Computed values

Formula  System  Theory  Remark  ΔE_rxn (species adsorbed separately) [eV]
the reaction Ir(MeCp)(chd)* + O* → Ir(cyclo[CH2CHCHCHCHCH])(MeCp)* + OH* on Ir(100)  chd: 1,3-cyclohexadiene  RPBE//rev-vdW-DF2  this method puts whole depositions too far uphill; an adsorbate's ring lies on the surface, and has nearly left its metal; a bond is so stretched that an adsorbate may be little more than its pieces  -0.58
formation of NH₂* and H* from NH₃* on the Rh(211) slab with EtCp preadsorbed at a surface density of 1.7 nm⁻²  surface cell area 1.78 nm²  optB88-vdW//rev-vdW-DF2  not checked against measurements  -0.37
HCOOH* → CHOH* + O* on Ru(0001) precovered with 2.0 CH₂CHCHCH₂/nm²  surface cell area 1.02 nm²  rev-vdW-DF2  not checked against measurements; an adsorbed state may be short-lived  -0.41